tetragonal CdLiCsTe2 (space group I-4m2), (100) surface, 6.9-Å-thick slab; HSE06 hybrid DFT; theoretical smallest direct gap: 2.075 eV
In3As2Sb (space group Cmc21), (110) surface, 8.6 Å film; HISS+SOC; theoretical smallest direct gap: 1.706 eV
PbAt2 (space group R-3m), sheet, 3 layers; HSE06 hybrid DFT; theoretical smallest direct gap: 2.337 eV
orthorhombic In5PAs2Sb2 (space group Imm2), (100) surface, 4.4-Å-thick slab; HSE06 hybrid DFT; theoretical smallest direct gap: 2.092 eV
Hg5S2Se2Te (space group I-4m2), (100) surface, 8.7 Å film; DFT (PBEsol); theoretical smallest direct gap: 0.395 eV
orthorhombic TlAg2AsS4 (space group I222), (010) surface, 6.8-Å-thick slab; HSE06 hybrid DFT; theoretical smallest direct gap: 2.620 eV
monoclinic Rb2TeO2F4 (space group C2/m), (110) surface, 5.2-Å-thick slab; GW (G₀W₀@r2SCAN) (remark: doubtful); theoretical smallest direct gap: 7.594 eV
ZnSrAsF, slab cut parallel to the (100) plane, roughly 8 Å in thickness, outermost As sites occupied by P; HSE06 hybrid DFT; theoretical smallest direct gap: 1.831 eV
LaYS3 (space group P21/m), (001) surface, 15.6 Å film; HISS; theoretical smallest direct gap: 2.420 eV
orthorhombic SnPb2S3 (space group Imm2); sX-LDA; theoretical smallest direct gap: 0.207 eV
orthorhombic Bi2O2S (space group Pnnm), (100) surface, 7.6-Å-thick slab; r2SCAN meta-GGA; theoretical smallest direct gap: 2.108 eV
monoclinic Al2InSb3 (space group C2), (100) surface, 13.3-Å-thick slab; r2SCAN meta-GGA; theoretical smallest direct gap: 1.043 eV